DFT results

Task: estimate the optB88-vdW//rev-vdW-DF2 result for the CH3OH* → CH2OH* + H* step on an Ru(10-15) slab with 1.2 chd per nm² already adsorbed (1.69 nm² cell, chd: 1,3-cyclohexadiene) (remark: not checked against measurements).
Answer: reaction energy E_rxn, non-interacting separate adsorbates -0.23 eV

Task: estimate the optB88-vdW//rev-vdW-DF2 result for CH2CCHCCH2(ads) → CH2CCHCCH(ads) + H(ads) on Al/Cu-terminated η2-CuAl(001) in the b < c < a axis setting (remark: not checked against measurements).
Answer: reaction energy E_rxn, non-interacting separate adsorbates 0.45 eV

Task: estimate the HSE06-D3(BJ)//r²SCAN+rVV10 result for the etch step (*O)2SiF2 + HF(g) → (*O)SiF3 + *OH (HF breaking the Si-O back bond, with a neighbouring group of the surface as the proton's relay) on amorphous SiO2 with 4.1 OH per nm² (at a site where one Si atom starts bonded to F at 1.58, F at 1.58, O at 1.59, O at 1.61 Å, 1.45 nm² cell) (remark: not checked against measurements; one patch of a glass that a learned potential made; one site of one small amorphous model; the surface is metastable, as it has a lower form).
Answer: ΔE_rxn (separated reactants → product) -0.30 eV and product energy relative to the isolated reactants, at the most favourable site found -0.51 eV

Q: What does rev-vdW-DF2//r²SCAN+rVV10 give for the etch step *Mg + *OH + HCl(g) + H2O(g) → *Mg-Cl + H2O(g) + H2O(g) (HCl turning OH into H2O, with H2O as the proton's relay) on hydroxylated MgO(111) (13.1 bridging OH nm⁻²) (supercell cross-section 0.91 nm²) (remark: not checked against measurements)?
A: The reaction energy ΔEr (free reactants → free products) is -0.34 eV, the E(adsorbed products) − E(separated reactants) is -0.98 eV and the E(both gaseous products desorbed) − E(both adsorbed) is 0.64 eV.

Q: What does RPBE//rev-vdW-DF2 give for the reaction ZrCp2Cl2* + Si* → ZrCp2Cl* + SiCl* on Si-terminated ZrSi2(021) (axes c < a < b) (remark: this method puts whole depositions too far uphill)?
A: The reaction energy E_rxn, non-interacting separate adsorbates is -0.36 eV.

Task: estimate the optB88-vdW//rev-vdW-DF2 result for the reaction Ta(CH3O)4(NH2)* → Ta(CH3O)4* + NH2* on N-terminated ε-TaN(10-11) (remark: this method puts whole depositions too far uphill; a bond is so stretched that an adsorbate may be little more than its pieces).
Answer: reaction energy E_rxn, non-interacting separate adsorbates -1.37 eV

Q: What does rev-vdW-DF2//r²SCAN+rVV10 give for the etch step (*Sb)2(*SbH)GaBr → the surface without it + GaBr(g) (GaBr leaving; once the site has reacted with 1 HBr) on GaSb (110) surface, no adsorbates (1.58 nm^2 surface supercell) (remark: not checked against measurements; it's only for a move to another site)?
A: The reaction energy with the products still adsorbed is 0.70 eV.

Task: estimate the r²SCAN+rVV10//rev-vdW-DF2 result for the reaction SiH3* → SiH2* + H* on Pt(111) (remark: not checked against measurements).
Answer: reaction energy E_rxn, non-interacting separate adsorbates -1.25 eV

Task: estimate the r²SCAN+rVV10//rev-vdW-DF2 result for HfHF(ads) → HfH(ads) + F(ads) on HfN(100) with mixed Hf/N termination (remark: this method puts whole depositions too far uphill).
Answer: reaction energy E_rxn, non-interacting separate adsorbates 0.76 eV

Task: estimate the r²SCAN on r²SCAN+rVV10 geometries result for the reaction Ge-Se + H2O → Ge-OH + H-Se of one molecule with one Ge-Se bond in GeSe2 glass (one typical bond, r = 2.39 Å, θ(Ge–Se–Ge) = 78°, nearest neighbors of attacked Ge: 4 Se, of leaving Se: 2 Ge) (remark: the same calculation in r2SCAN+rVV10 missed its lab check on reaction energies; a learned potential made the glass).
Answer: ΔE_rxn (vs. free molecule + empty glass, negative = favourable) 0.57 eV

Q: What does r²SCAN+rVV10//rev-vdW-DF2 give for SiH3CH3* dissociation to SiH2CH3* and H* on the Ni/Si-terminated NiSi(111) surface at a preadsorbed Cl coverage of 6.9 nm⁻² (cell cross-section 1.16 nm^2) (remark: not checked against measurements; the layer rearranges into a higher form than its reference, and a lower one may exist)?
A: The reaction energy E_rxn, non-interacting separate adsorbates is -0.36 eV.

Q: What does HSE06-D3(BJ)//r²SCAN+rVV10 with a ωB97M-V cluster correction give for the reaction N-WF3(NH2)2* + NH3 → N-WF2(NH2)3* + HF (co-reactant's ligand exchange; following N-H* + WF6 → N-WF5* + HF and then N-WF5* + NH3 → N-WF4(NH2)* + HF and then N-WF4(NH2)* + NH3 → N-WF3(NH2)2* + HF; the grafted W is bonded to one N of the surface; one surface proton has also moved) on β-Si3N4(0001) terminated with 6.0 NH2 and 6.0 NH groups per nm² (slab area 1.50 nm² per cell) (remark: not checked against measurements)?
A: The reaction energy after byproduct desorption, relative to the separated reactants is 1.29 eV, the ΔE_rxn from separated reactants to products still adsorbed on the surface is -0.02 eV and the ΔE_des (gaseous product) is 1.31 eV.

Q: What does r²SCAN+rVV10//rev-vdW-DF2 give for the elementary step CH3CH2OH* ⟶ CH3CH2O* + H* on a Rh(111) surface precovered with hexafluoroacetylacetonate at 1.3 nm⁻² (1.57 nm² cell, hfac: hexafluoroacetylacetonate) (remark: not checked against measurements; the slab's lower magnetic state isn't used)?
A: The reaction energy E_rxn, non-interacting separate adsorbates is -0.03 eV.

Task: estimate the RPBE//rev-vdW-DF2 result for the elementary step HCOOH* ⟶ CHOH* + O* on an Ir(111) surface precovered with hexafluoroacetylacetonate at 1.9 nm⁻² (1.61 nm² cell, hfac: hexafluoroacetylacetonate) (remark: not checked against measurements).
Answer: reaction energy E_rxn, non-interacting separate adsorbates 0.89 eV

Task: estimate the optB88-vdW//rev-vdW-DF2 result for the reaction Ru(C6H6)* → Ru(cyclo[CCHCHCHCHCH])* + H* on Ru/Si-terminated CsCl-type RuSi(110) precovered with 14.4 Si per nm² (0.97 nm² cell) (remark: this method puts whole depositions too far uphill; the surface itself rearranges).
Answer: reaction energy E_rxn, non-interacting separate adsorbates 0.42 eV

Task: estimate the optB88-vdW//rev-vdW-DF2 result for the splitting of surface-bound N2H4 into 2 surface-bound NH2 fragments on the (321) face of molybdenum already carrying 1.2 C6H6 per square nanometer (cell cross-section 1.67 nm^2) (remark: not checked against measurements).
Answer: reaction energy E_rxn, non-interacting separate adsorbates -3.59 eV